[r2SCAN+rVV10] BeLi2F4 (R-3): lowest optical phonon frequency ω_opt(Γ) = 65 1/cm, top of the phonon spectrum at Γ with the LO–TO correction applied = 925 1/cm
[r²SCAN] RhSc6Te2 (P-62m): √⟨v_F²⟩ = 1.96 10⁵ m/s, plasma frequency anisotropy ω_p,max/ω_p,min = 1.89
[PBEsol] NiScC2 (P4/nmm): thermal pressure coefficient at room temperature (PBEsol) = 5.24 MPa/K
[r²SCAN] GaInCdSe4 (I-4): formation enthalpy = -0.74 eV per atom